ωB97M-V/C-PCM//B3LYP-D4 run on aqueous-phase attack of the HF2⁻ ion that cleaves the Si–N bond of Si(NHSiH3)2(OH)-NHSiH3 (a cluster representing silicon nitride), 3 additional explicit water molecules, 1 M etchant, associative mechanism (remark: this method missed its lab check) finished: G_rel of intermediate 2 (adduct, 25 °C, reference: reactants at infinite separation) = 9.8 kJ mol⁻¹, Gibbs energy of the third reaction intermediate (adduct) minus the summed Gibbs energies of the individual reactants at 25 °C = 7.1 kJ mol⁻¹
ωB97M-V/SMD//B3LYP-D4 run on Si-Ge bond breaking by HF2⁻(aq) in SiGe modeled as a Si(OH)3-GeH3 cluster, 3 additional explicit water molecules, 1 M etchant, associative mechanism (remark: this method missed its lab check) finished: ΔG(IM2) relative to isolated reactants (bond cleaved, new group on central atom, T = 25 °C) = 8.5 kJ mol⁻¹
ωB97M-V/SMD//B3LYP-D4 run on aqueous-phase scission of the gallium–arsenic bond in GaCl2(H2O)-AsH2 (a molecular model for GaAs) by HCl, microsolvated by 3 additional H2O, c(preassociated etchant) = 1 mol/L, entering ligand first adds to the metal center (remark: this method missed its lab check; includes the metal's uptake of water; the metal may hold too few waters) finished: Gibbs free energy of the second intermediate (bond intact, new non-water ligand on the metal) relative to the separated reactants at 25 °C = -4.0 kJ mol⁻¹